First-principles data

1. free-standing (001) slab of polar orthorhombic (Pca21) Hf$_{0.5}$Zr$_{0.5}$O$_{2}$ with 6 cation layers, P along c, Hf/Zr alternating planes, 1×2, +P face capped with 2 OH⁻ and −P face with 2 H⁺, 2×Sc_Hf and 1×V_O per 53 Å² cell, dopants in the topmost cation layer at the H⁺-capped −P face: PBEsol on r2SCAN+rVV10 geometries (remark: not checked against measurements) solution energy of Sc taking up bixbyite Sc$_{2}$O$_{3}$ and giving off monoclinic HfO$_{2}$ -0.281 eV per Sc
2. the first intermediate in the aqueous cleavage of the Si-O bond of Si(CH3)2F-OSiH3 (a cluster model of a low-k organosilicate) by water, 3 further explicit waters, in pure water, associative path; at this point: adduct: ωB97M-V/SMD//B3LYP-D4 Wiberg bond index of the Si–O bond to the leaving group 0.51, intrinsic atomic orbital (IAO) charge on the Si center 1.72 e, IAO charge q(O) of the leaving atom -1.02 e
3. reaction of adsorbed cyclo[CCH$_{2}$CH$_{2}$CHCHCH$_{2}$CH$_{2}$CH] with adsorbed O to adsorbed cyclo[CCCH$_{2}$CH$_{2}$CHCHCH$_{2}$CH$_{2}$] and OH on Ir(100): rev-vdW-DF2 TS C···H distance (bond cleavage) 1.32 Å, d$_{TS}$(H-O), forming bond 1.32 Å, absolute value of the transition-state imaginary frequency, frozen slab 1224 cm⁻¹, net adsorbate charge at the transition state from Bader analysis -0.76 e, zero-point energy contribution to the forward activation barrier -0.07 eV
4. SiO$_{2}$(101) (α-cristobalite, 4.9 single silanols/nm²), band of the bend of OH bonded to Si (mixed with the Si-O stretch of OH bonded to Si; the 2nd highest in wavenumber of 3 such; one mode per cell) at the reacting site after the step O-H* + SiPh(OMe)3 → O-SiPh(OMe)2* + MeOH, cell covering 1.6 square nanometres: PBEsol (remark: not checked against measurements; another conformer than in r2SCAN+rVV10; the product may have lower forms; rough, from few k-points) in-plane infrared intensity I$_{x}$ + I$_{y}$ per cell 6.8 km/mol
5. aqueous oxidation of the Si-H bond of SiH-H on an edge of a ten-atom cage cut from silicon and capped with H, as on a (100) face (a cluster model of silicon) by H2O2 with F⁻, 3 extra waters included explicitly, relative to the preassociated etchant at 1 M, multistep oxidation path: ωB97M-V/SMD//B3LYP-D4 (remark: this method missed its lab check; the change with temperature is unreliable) ΔG‡ at 80 °C (maximum rise in G from the reactants or any prior minimum) 136.7 kJ mol⁻¹, common logarithm of the transition-state theory (TST) rate per bond per second with 1 molar pre-associated etchant at 80 °C -7.4
6. AlH(CH3)2 adsorbed on Al/Sc-terminated Al3Sc(111) precovered with 10.3 Sc per nm², 1.16 nm² cell: rev-vdW-DF2 (remark: the program warned about an electronic state; it may split as it lands) net Bader charge of the adsorbate -1.44 e, adsorption-induced work function change -0.42 eV, wavenumber of the stiffest harmonic adsorbate mode 2989 cm⁻¹
7. aniline adsorbed on Ge(111), with one H on each top Ge atom, intact molecule, surface coverage 0.80 nm^-2: ωB97M-V//r2SCAN+rVV10 (remark: not checked against measurements) E$_{slab}$+ads − E$_{slab}$ − E$_{ads}$,free -0.47 eV
8. a-Ga-Zn-O (cation ratio Ga:Zn = 5:1), Ga atom (bonded to 4 O; 3.52 Å from the defect) at an O vacancy holding one H (charge +1; as H on metal; the missing O was bonded to 2 Ga and 1 Zn; nearest metals Ga at 2.0 Å, Ga at 2.0 Å, Zn at 2.6 Å, Ga at 3.1 Å and Ga at 3.3 Å): r2SCAN (remark: not checked against measurements; a learned potential made the glass; without the cell's charged background, about 0.2 eV higher per unit of positive charge; with the core hole its sign may differ) initial-state contribution to the Ga 1s binding energy shift from the average over Ga atoms in the defect-free film 0.13 eV, initial-state Ga 1s core-level binding energy shift relative to the same atom in the defect-free structure 0.26 eV
9. HI adsorbed at the bare ($\bar{1}$11) face of monoclinic ZrO$_{2}$, intact molecule, surface coverage 0.75 nm^-2: rev-vdW-DF2//r2SCAN+rVV10 (remark: not checked against measurements; at best metastable, as a reacted form is lower in r2SCAN+rVV10) E$_{slab}$+ads − E$_{slab}$ − E$_{ads}$,free -0.45 eV
10. CCHCH$_{2}$CHCCHCH$_{2}$CO/Pt(111): rev-vdW-DF2 d(C_ads–Pt_surf), shortest 1.97 Å, longest C-C bond length in the adsorbate 1.53 Å, internal C-O bond length of the adsorbate 1.20 Å
11. cubic MgO (space group Fm$\bar{3}$m), Zr$_{\mathrm{Mg}}$, charge +1, spin 1/2, about D4h symmetry, nucleus: Mg with 6 O at 2.07 to 2.14 Å, 3.02 Å from the atom with the most spin, mean of 4 alike: r2SCAN on HSE06 geometries (remark: the isotropic part lacks core polarization) ²⁵Mg Fermi contact term a$_{iso}$ 0.57 MHz, anisotropic ²⁵Mg hyperfine coupling constant b (A∥ = a + 2b) -0.15 MHz
12. bixbyite (Ia-3) In$_{2}$O$_{3}$ with a hydroxylated (111) face carrying bridging OH at an areal density of 3.4 nm⁻², surface In atom (bonded to 5 O, and to O of the adsorbate; 1.4 Å below the adsorbate-free surface's top heavy atom; one of 2 alike) beside the adsorbed product of the step OH* + MeOH → OMe* + H2O, adsorbate coverage of 0.56 per nm²: HSE06 ΔSCF on r2SCAN+rVV10 geometries (remark: its calibration, in a metal, may not carry over; the product may have lower forms) BE(In 3d5/2) relative to E$_{vac}$ of the surface prior to adsorption (single-line experimental calibration) 448.45 eV
13. clean Mo(110), band of the antisymmetric stretch of H bonded to Mo and Si (mixed with the symmetric stretch of H bonded to Mo and Si; the lower in wavenumber of 2 such; one mode per cell) at the reacting site before the step SiH2Cl* → SiH2* + Cl* (earlier: SiH2Cl2 dissociates at its bond to Cl), cell covering 1.1 square nanometres: PBEsol (remark: such values missed their lab check in r2SCAN+rVV10) harmonic vibrational frequency 970 cm⁻¹
14. gas-phase silyl group transfer between WO$_{2}$Cl$_{2}$ and SiH$_{2}$Cl$_{2}$ producing WO$_{2}$(SiHCl$_{2}$)Cl and HCl: CCSD(T)//ωB97X-D3(BJ) (remark: not checked against measurements) Δ$_{r}$H(298 K) 118.4 kJ mol⁻¹
15. hydroxylated monoclinic HfO2(-111), with 2.3 terminal OH and 2.3 bridging OH per nm², surface Hf atom (bonded to 6 O, and to O of the adsorbate; 1.9 Å below the adsorbate-free surface's top heavy atom; one of 4 alike) beside intact adsorbed Cr(CO)6, coverage 0.76 per nm²: r2SCAN+rVV10 (remark: a bond of the surface opens) Hf-O bond length (min) 2.01 Å, largest bond length d(Hf–O) 2.25 Å, bond length between surface Hf and adsorbate O 2.46 Å
16. elementary step Hf(HF)NF* → HfNF* + HF* on HfN(100) with mixed Hf/N termination: optB88-vdW//rev-vdW-DF2 (remark: the same calculation in rev-vdW-DF2 missed its lab check; freeing the products takes more than this barrier; a reactant or product has no intact minimum) forward activation barrier from the adsorbed reactant 0.35 eV
17. MgCp2 adsorbed on bare β-Ga2O3(010), intact molecule, surface coverage 0.73 nm^-2: r2SCAN+rVV10 (remark: partly dissociated, with a bond stretched by over 18%; the surface is metastable, as it has a lower form; a bond of the surface opens) largest adsorption-induced change in Mg-C bond length 1.710 Å, largest change in C-C bond length on adsorption 0.075 Å, largest adsorption-induced change in C-H bond length 0.015 Å
18. a-Ga-Zn-O (cation ratio Ga:Zn = 1:1), Zn atom (with a share of the trapped electrons; neighbours O at 2.02, 2.06 and 2.09 Å; nearest metal Ga at 2.52 Å; 1.53 Å from the defect) at an O vacancy (charge 0; the missing O was bonded to 2 Ga and 1 Zn; nearest metals Zn at 1.5 Å, Ga at 1.6 Å, Ga at 2.5 Å, Zn at 3.0 Å and Ga at 3.3 Å): LAK ΔSCF on r2SCAN geometries (remark: not checked against measurements; a learned potential made the glass) Zn 2p chemical shift in binding energy, referenced to the average of all Zn sites in the defect-free film 0.26 eV
19. near-interface N vacancy complexed with 2 H atoms at Al$_{2}$O$_{3}$/Al$_{0.25}$Ga$_{0.75}$N(0001), Al$_{2}$O$_{3}$/Al$_{0.25}$Ga$_{0.75}$N interface 1, gallium-polar (0001) orientation of the Al$_{0.25}$Ga$_{0.75}$N, 1.5 Å into the Al$_{0.25}$Ga$_{0.75}$N: HISS (remark: one site in one model; the passivant doesn't stay bonded at the defect; the defect moves or rebonds away from this site; an unsure charge correction; its depth differs with its charge; the same calculation in HSE06 missed its lab check) E(+5/+3) − E$_{V}$, with E$_{V}$ of Al$_{0.25}$Ga$_{0.75}$N 2.14 eV
20. trigonal Si$_{3}$N$_{4}$ (space group P31c), α-Si$_{3}$N$_{4}$-type, shear plane (0001), shear direction [11$\bar{2}$0], stress-free in all other components: r2SCAN (remark: the indices depend on the axes' setting, which may be turned 180° about c from the usual one) strain normal to the shear plane at 38.5% shear strain 2.2 %
21. a-In-Zn-O (cation ratio In:Zn = 5:1), In atom (bonded to 5 O; 3.63 Å from the defect) at an O vacancy holding two H (charge 0; as two H on metals; the missing O was bonded to 3 In; nearest metals In at 2.0 Å, In at 2.3 Å, In at 2.5 Å, Zn at 2.9 Å and In at 3.4 Å): HSE06 on r2SCAN geometries (remark: such values missed their lab check, which had only other elements; a learned potential made the glass) C_Q (e²qQ/h) of ¹¹⁵In -117 MHz
22. clean Al(111), ordered monolayer of the phosphonic acid C4H11O3P (R-PO(OH)2 → RPO3* + H2, R = butyl), surface density 3.63 molecules per nm², 1 in each cell: r2SCAN+rVV10 on rev-vdW-DF2 geometries (remark: not checked against measurements) work function of the unfunctionalized surface 4.17 eV
23. Si(110) slab with H atoms on the remaining surface sites, band of the symmetric As-H stretch of AsH2 bonded to Ge (mixed with the Si-H stretch of SiH bonded to three Si; one mode per cell) at the reacting site after the step AsH3(g) → AsH2* + H* (at two bonded surface atoms (bare Ge and bare Ge)), cell covering 1.3 square nanometres: rev-vdW-DF2 (remark: the product may have lower forms) harmonic vibrational frequency 2073 cm⁻¹
24. LaAlO$_{3}$ (amorphous), one He atom, at one cell's bottleneck, in a ring of 1 Al, 3 La and 4 O atoms, centred 1.21 Å from the nearest atom of the undisturbed glass, closest contact He to O 2.15 Å: PBE0-D3(BJ) on r2SCAN+rVV10 geometries (remark: not checked against measurements; a learned potential made the glass; bonds of the glass change; the top is approximate, as no saddle converged) E$_{TS}$ − E$_{gas}$ for permeation (TS: highest point of the easiest path through the glass, gas: free-gas reference state) 1.21 eV, percolation barrier for diffusion through the glass, measured from the deepest site 1.03 eV